Calculated properties

## orthorhombic Zn$_2$MgS$_2$Te (Imm2)
MS0 results
computed lowest direct band-gap energy E$_{dir}$: 1.896 eV

## cubic Pd$_3$Hf (Pm$\bar{3}$m), substitutional Zr impurity at the Hf site, sublattice concentration 1/8
r²SCAN results
substitution energy E$_{sub}$: 0.19 eV

## tetragonal Al$_5$Ni$_2$Co$_2$Ir (P4mm), (110) surface, 6.1-Å-thick slab
r²SCAN results
magnetization M: 0.15 μ_B/atom

## In3GaAs3Sb (Amm2)
r²SCAN results
computed occupied-unoccupied gap: 0.063 eV

## tetragonal Al$_5$Ni$_4$Ru (P4/mmm), (101) surface, 11.4-Å-thick slab
PBEsol results
DOS within ~0.2 eV of E$_F$: 0.564 states/eV per atom

## C15 Cr$_2$Nb, substitutional Na impurity at the Cr site, sublattice concentration 1/16
SCAN results
DOS within ~0.4 eV of E$_F$: 0.869 states/eV per atom

## monoclinic CoAgF$_4$ (P2/m), substitutional Rh impurity at the Co site, sublattice concentration 1/4
PBEsol results
a: 5.161 angstrom
unit-cell edge length b: 3.123 angstrom
unit-cell parameter c: 5.094 angstrom
avg. dopant–NN distance (6 neighbors): 1.973 angstrom
lattice volume change on a per-atom basis: 1.232 %

## orthorhombic germanium monoxide (Pmn2$_1$)
HISS results
computed E$_g$: 1.97 eV